Computed values

At the HSE06 on r²SCAN+rVV10 geometries level, an M-phase (P21/c) HfO2 (001) film with 8 layers of metal ions and vacuum on both sides (2 H2O adsorbed on each surface per 26 Å² cell) (remark: not checked against measurements; sensitive to the arrangement of H; the k-mesh can miss a band edge) shows an ionization energy averaged over both surfaces of 7.04 eV, an EA (average of both surfaces) of 1.32 eV and a calculated electronic band gap (counting any surface states) of 5.72 eV.
According to one-shot HSE06 on r²SCAN+rVV10 orbitals and geometries, a free-standing (001) film of 6 cation layers cut from monoclinic (P21/c) Hf0.5Zr0.5O2 (Hf and Zr in alternate planes, 2×1 cell, bare) (remark: this method missed its lab check; the k-mesh can miss a band edge) has a bulk-referenced ionization potential on the side with the higher vacuum level of 9.01 eV and a bulk-based ionization potential (IP) of the surface with lower E_vac of 8.53 eV.
At the HSE06 on r²SCAN+rVV10 geometries level, a free-standing (100) film of 6 cation layers cut from monoclinic (P21/c) ZrO2 (at +3% biaxial strain, bare) (remark: not checked against measurements; the k-mesh can miss a band edge) shows an ionization energy averaged over both surfaces of 8.30 eV, an EA (average of both surfaces) of 3.39 eV and a calculated electronic band gap (counting any surface states) of 4.91 eV.
At the r²SCAN+rVV10 level, a slab model of the orthorhombic Pca21 HfO2 (001) surface (free-standing, 6 cation layers) (P along [001], 1×2 supercell, 2 each of OH⁻ on the (+) polar surface and H⁺ on the (−) polar surface, Hf-site doping with 2 Al plus 1 O vacancy per 52 Å² supercell, Al in cation layer 1 counted from the (−) surface) (remark: not checked against measurements; sensitive to the arrangement of H; the k-mesh can miss a band edge) shows an ionisation energy of the positively polarised face of 6.90 eV, an ionization energy of the negative polar surface of 6.11 eV, a χ (P⁺ surface) of 2.38 eV, an electron affinity (negative polarization face) of 1.59 eV and a calculated electronic band gap (counting any surface states) of 4.52 eV.
According to HSE06 on r²SCAN+rVV10 geometries, a free-standing (100) film of 3 cation layers cut from body-centred tetragonal (P42/mnm) ZnO (indices based on a 5.5 × 5.5 × 3.3 Å unit cell, bare surfaces) (remark: this method missed its lab check; the k-mesh can miss a band edge) has an ionisation energy from the bulk band edge (mean of both faces) of 6.80 eV.
At the one-shot HSE06 on r²SCAN+rVV10 orbitals and geometries level, a free-standing brookite TiO2 nanosheet with (001) faces and 6 cation layers (indexing cell 9.2 × 5.4 × 5.1 Å, biaxial strain: +2%, adsorbates: none) (remark: this method missed its lab check; the k-mesh can miss a band edge) shows an ionisation energy from the bulk band edge (mean of both faces) of 8.19 eV.
According to r²SCAN+rVV10, an M-phase (P21/c) HfO2 (-111) film with 6 layers of metal ions and vacuum on both sides (no surface passivation, Sc incorporated on Hf sites of the uppermost cation layer, 2 per 44 Å² cell along with 1 oxygen vacancy) (remark: not checked against measurements; the k-mesh can miss a band edge) has an IP (surface near the dopants) of 6.01 eV, an E_vac − E_VBM at the far surface of 6.84 eV, an E_vac − E_CBM at the surface near the dopants of 1.89 eV, an electron affinity (EA) at the face farther from the dopants of 2.73 eV and a calculated electronic band gap (counting any surface states) of 4.11 eV.